Computed values

GGA-PBEsol gives a neutral Ru monovacancy (VRu) in 4H-barium ruthenate [P6<sub>3</sub>/mmc] (40-atom cell, from the pure elements) a formation enthalpy of 1.85 eV. LDA predicts that a neutral Ge-on-Si antisite (site 6 of 6) in Ge4Si3 [Cm] (42-atom cell, Ge-rich) (remark: doubtful: it includes the strain energy of another functional's geometry) has a formation enthalpy of -0.03 eV. PET-OMat-S (machine-learned potential) gives a neutral Ge monovacancy (VGe) (site 2 of 2) in HfZrGe<sub>2</sub>O<sub>8</sub> [I-4] (24-atom cell, from the pure elements) a formation enthalpy of 10.46 eV. r²SCAN predicts that a neutral Ge monovacancy (VGe) in GeSi<sub>2</sub>C<sub>2</sub>Sn [P3m1] (24-atom cell, from the pure elements) has a formation enthalpy of 0.93 eV. LDA predicts that a neutral C-on-Si antisite (site 3 of 4) in SnSi4C5 [R3m] (40-atom cell, from the pure elements) (remark: doubtful: it includes the strain energy of another functional's geometry) has a formation enthalpy of 4.47 eV. PET-OMat-S (machine-learned potential) predicts that a neutral Pt monovacancy (VPt) in PtHg<sub>2</sub>GaPb<sub>2</sub> [R-3m] (24-atom cell, from the pure elements) has a formation enthalpy of 0.93 eV. GGA-PBE gives neutral antisite Br on the Cl sublattice (BrCl) (site 5 of 6) in Ru<sub>2</sub>Cl<sub>3</sub>Br<sub>3</sub> [Pm] (32-atom cell, from the pure elements) (remark: doubtful: it includes the strain energy of another functional's geometry) a formation enthalpy of 0.28 eV. MACE-MPA-0 (machine-learned potential) gives a neutral Zn monovacancy (VZn) (site 2 of 2) in MgZn<sub>3</sub>O<sub>4</sub> [Amm2] (32-atom cell, from the pure elements) a formation enthalpy of 4.47 eV. LDA gives a neutral S monovacancy (VS) (6-fold site) in Nb<sub>3</sub>S<sub>4</sub> [P6<sub>3</sub>/m] (28-atom cell, Nb-rich) (remark: doubtful: it includes the strain energy of another functional's geometry) a formation enthalpy of 1.63 eV. SevenNet-l3i5+D3(BJ) (machine-learned potential) gives a neutral O monovacancy (VO) (next to 2 Cd and 4 Mg) in Mg<sub>2</sub>CdZnO<sub>4</sub> [P4/mmm] (32-atom cell, from the pure elements) a formation enthalpy of 4.20 eV. WC gives a neutral Si-on-Mg antisite in chalcopyrite MgSiAs2 [I-42d] (32-atom cell, from the pure elements) (remark: doubtful: it includes the strain energy of another functional's geometry) a formation enthalpy of 2.51 eV. SevenNet-l3i5 (machine-learned potential) predicts that a neutral Nb monovacancy (VNb) in TaNbN<sub>2</sub> [Imm2] (32-atom cell, from the pure elements) has a formation enthalpy of 3.22 eV. GGA-PBEsol gives a neutral Hf monovacancy (VHf) (site 2 of 2) in Hf<sub>6</sub>C<sub>5</sub> [C2/m] (33-atom cell, C-rich) a formation enthalpy of 5.57 eV. r²SCAN predicts that a neutral Al vacancy (site 3 of 3) in NbWAl6 [Cmmm] (32-atom cell, from the pure elements) has a formation enthalpy of 0.57 eV. MACE-MPA-0 (machine-learned potential) predicts that a neutral S interstitial in Ga4TeSe2S [P3m1] (32-atom cell, from the pure elements) (remark: doubtful: it includes the strain energy of another functional's geometry) has a formation enthalpy of 1.44 eV. r²SCAN+D4 predicts that a neutral Th monovacancy (VTh) in zircon-type thorium silicate (36-atom cell, from the pure elements) has a formation enthalpy of 20.39 eV. GGA-PBE predicts that neutral antisite Al on the Ga sublattice (AlGa) in In<sub>2</sub>GaAlN<sub>4</sub> [P3m1] (32-atom cell, from the pure elements) has a formation enthalpy of -1.72 eV. LDA gives a neutral C interstitial in TaWMoN3 [R3] (24-atom cell, from the pure elements) (remark: doubtful: it includes the strain energy of another functional's geometry) a formation enthalpy of 3.49 eV. GFN1-xTB (tight binding) gives a neutral Rh interstitial in Rh [Fm-3m] (27-atom cell, from the pure elements) a formation enthalpy of 5.01 eV. GGA-PBEsol gives a neutral Sn monovacancy (VSn) in La<sub>2</sub>Pd<sub>2</sub>ZnSn [Pc] (24-atom cell, from the pure elements) a formation enthalpy of 2.15 eV. SevenNet-l3i5 (machine-learned potential) predicts that neutral interstitial F (F<sub>i</sub>) in In<sub>3</sub>GaSe<sub>4</sub> [P3m1] (32-atom cell, from the pure elements) (remark: doubtful: it includes the strain energy of another functional's geometry) has a formation enthalpy of -2.54 eV. GGA-PBEsol gives a neutral Si monovacancy (VSi) (site 1 of 5) in CSi<sub>5</sub> [P3m1] (24-atom cell, Si-rich) a formation enthalpy of 1.89 eV. GGA-PBEsol gives a neutral Zr vacancy in ZrTaC2 [R-3m] (28-atom cell, from the pure elements) a formation enthalpy of 6.57 eV. MACE-MPA-0 (machine-learned potential) predicts that a neutral Zn monovacancy (VZn) (site 2 of 5) in Cd<sub>2</sub>Zn<sub>5</sub>O<sub>7</sub> [R3m] (42-atom cell, from the pure elements) has a formation enthalpy of 5.15 eV.